Calculated properties

[a mean-field microkinetic model on r²SCAN+rVV10//rev-vdW-DF2 (worse than guessing on published processes)] thermal ALD of TiSi2 on Si-terminated C49-TiSi2(021) (axes a < c < b) from Ti(N(CH3)2)2Cl2, then SiH4, then H2, doses: 10 Pa for 2 s then 100 Pa for 10 s then 100 Pa for 10 s, with 5 s purges (remark: this model missed its lab check; growth from the precursor alone may be false; the model has no sink for the precursor's carbon, so any that stays limits growth; some by-products' volatility is assumed; self-limited growth, with solid Si3N4 favoured; the precursor alone deposits more if its residues can form a compound): net number of Si atoms deposited per unit area per cycle at 400 °C = 1.8 atoms/nm², net number of Ti atoms deposited per unit area per cycle at 400 °C = 0.91 atoms/nm²